Computed values

Compound, Symmetry, Functional, Result
tetragonal NbReSi₄, "P4/mmm, No. 123", DFT-r2SCAN, cell volume per atom 13.7 A^3/atom
orthorhombic K₄CrAgAs₂, "Pmma, No. 51", DFT-r2SCAN, magnetization M 0.00 Bohr magnetons per atom
Hg2AsF6, P21/c, DFT-r2SCAN, cell volume per atom 17.1 A^3/atom
monoclinic MnMoO(PO₄), "C2/c, No. 15", r²SCAN+U, magnetization M 0.25 Bohr magnetons per atom
trigonal Li₄Ni₂GaGe₂, "P3m1, No. 156", DFT-r2SCAN, magnetization M 0.00 Bohr magnetons per atom
CsNiO2, Fd-3m, r²SCAN+U, largest atomic magnetic moment 1.77 μB; spontaneous magnetization 0.00 T; FM stabilisation energy against the most favourable competing order -491 meV per magnetic atom
orthorhombic Y₃TaO₇, "C222₁, No. 20", r²SCANh, theoretical smallest valence-to-conduction band separation at the same k-point 5.24 eV; ρ 6.39 g cm⁻³; E_hull (compound itself excluded from the hull) -14 meV atom⁻¹
hexagonal LiSrSeI, "P6₃mc, No. 186", DFT-PBE, ΔHf -1.59 eV atom⁻¹
orthorhombic MgAlSi, "Pnma, No. 62", DFT-r2SCAN, cell volume per atom 17.5 A^3/atom
CaNiIn3, Pmma, DFT-r2SCAN, ΔHf -0.41 eV atom⁻¹
trigonal Li₂SiF₆, "P321, No. 150", DFT-HSE06, theoretical smallest valence-to-conduction band separation at the same k-point 11.02 eV
rhombohedral KLaRu₂O₆, "R32, No. 155", DFT-r2SCAN, ρ 6.53 g cm⁻³; cohesive energy 5.36 eV atom⁻¹; DOS at EF 0.251 per eV per atom
rhombohedral La₃Ir₇B₂, "R-3m, No. 166", DFT-r2SCAN, shear modulus 77 GPa; elastic modulus 205 GPa
triclinic In₃PH₂Te₃, "P1, No. 1", DFT-r2SCAN, ρ 4.50 g cm⁻³; cohesive energy 2.71 eV atom⁻¹
Ta2MoRe, Fm-3m, DFT-r2SCAN, cell volume per atom 16.4 A^3/atom
Cs2LaIO6, Fm-3m, DFT-PBE, theoretical smallest valence-to-conduction band separation at the same k-point 1.86 eV